Computed values

RuH(PF$_{3}$)$_{2}$/Ru(0001) adsorption system
functional: r2SCAN+rVV10//rev-vdW-DF2
remark: the same calculation in rev-vdW-DF2 missed its lab check; a bond is so stretched that an adsorbate may be little more than its pieces; a ligand is bound by another atom than usual; some starts fell apart, so it may be short-lived
formation energy (against Ru(s), HF(g), PH3(g) and H2(g)): -5.87 eV

cyclic adsorbate cyclo[CH$_{2}$CH$_{2}$CH$_{2}$CHCHCH] on a Mo(111) slab
functional: r2SCAN+rVV10//rev-vdW-DF2
remark: the same calculation in rev-vdW-DF2 missed its lab check
formation energy (against CH4(g) and H2(g)): 4.38 eV

low-density amorphous InGaZnO$_{4}$ (4.75 g/cm³) containing one interstitial N$_{2}$ molecule, site next to a void, relaxing at q = 0 to an N$_{2}$ molecule with one N–Zn bond of 2.35 Å and no metal bond on the other N, Fermi level at the CBM, referenced to gas-phase N$_{2}$
functional: r2SCAN
remark: a learned potential made the glass; not checked against measurements; without dispersion; one site in one model
formation energy (charge 0): -0.21 eV

CNC(CH3)(O)NC* on Rh(111)
functional: optB88-vdW//rev-vdW-DF2
remark: the same calculation in rev-vdW-DF2 missed its lab check
formation energy (against CH4(g), NH3(g), H2O(g) and H2(g)): 6.18 eV

N-for-O substitution in amorphous In-Zn oxide with 1 In to every 2 Zn, E$_{F}$ = E$_{CBM}$, chemical potentials from ½N$_{2}$ and ½O$_{2}$, O site with Zn–O bonds of 2.00 and 2.09 Å and In–O bonds of 2.08 and 2.09 Å before substitution
functional: DD-PBE0
remark: a learned potential made the glass; not checked against measurements, and a related check on crystals missed; a single hole may be bound too weakly; one site in one model; may include the glass's own relaxation; includes a lasting rearrangement of the glass
formation energy (charge 0): 4.66 eV

F-for-O substitution in amorphous Ga-Zn oxide with 1 Ga to every 2 Zn, O site with bonds to Ga (1.83, 1.85 Å) and Zn (1.99 Å) before defect formation, ε$_{F}$ at the CBM, μ = ½E(F$_{2}$) and ½E(O$_{2}$)
functional: HSE06 (relaxed in HSE06)
remark: a learned potential made the glass; not checked against measurements; one site in one model
formation energy (charge +1): 0.05 eV
formation energy (charge -1): 0.92 eV

surface-bound MoN(CO)$_{2}$ on (001)-oriented, Mo/N-terminated beta-phase Mo$_{2}$N
functional: RPBE//rev-vdW-DF2
remark: the same calculation in rev-vdW-DF2 missed its lab check; some starts fell apart, so it may be short-lived
formation energy (against Mo(s), CH4(g), H2O(g), NH3(g) and H2(g)): 4.17 eV